DFT results

crystal  symmetry  case  functional  result
La4S2TeSeH4  C2/m  +1.5% biaxial strain in the (010) plane  DSH+SOC  calculated minimum direct band gap 2.938 eV
BaMg₂Sb₂  #164  -  r2SCAN meta-GGA  lowest zone-centre optic mode frequency (negative when imaginary) 72.05 cm⁻¹; isotropic average of the lattice thermal conductivity tensor at 300 K 7.088 W/m·K; κL perpendicular to c at 300 K 7.293 W/m·K; phonon thermal conductivity along the c-axis at 300 K 6.677 W/m·K; average κL at 300 K (isotopically pure) 7.235 W/m·K
LiTlCl2  Cmcm  -  GGA-PBEsol  CBM effective mass 0.54 m₀
CsAgSiF₆  #149  -  r2SCAN meta-GGA  mass density 3.710 g/cm3; mean nearest-neighbor separation 1.927 Å; lattice parameter a 5.806 Å; c 5.871 Å; mean bond length between the Cs site and its 6 nearest neighbours 3.000 Å